Simulation summary

| crystal | case | method | remark | defect level (+1/0) above E<sub>V</sub> of silicon [eV] |
|---|---|---|---|---|
| a Si vacancy with added 3 H near the interface of Si2N2O on Si(001) | 3.5 Å into the Si from interface 1 | DFT (r2SCAN) | one site in one model; includes a wider rearrangement of the stack; an unsure charge correction; a broken-symmetry spin state; the same calculation in HSE06 missed its lab check | 0.70 |
| H interstitial close to the Si(001)/HfSiO<sub>4</sub> interface | 0.2 Å into the amorphous HfSiO4 from interface 1, the upper (001) face of Si against HfSiO4, bonded to 1 Si at charge +1, bonded to 1 Si at charge -1 | TASK | one site in one model; one charge is only metastable; its rebonding leaves an atom further out short of a bond; not converged with the cell's size; the same calculation in HSE06 missed its lab check | 1.91 |